First-principles data

We ran r²SCAN on Ge substituting for Ti at the unstable stacking fault for 1/3[-12-10] slip on (10-10) in Ti [P63/mmc, No. 194] (remark: this method probably overstates the magnetism) and found that its magnetic moment of Ge at the site nearest the fault plane is 0.01 Bohr magnetons and its magnetic moment of the germanium atom at a site remote from the fault plane is 0.00 Bohr magnetons.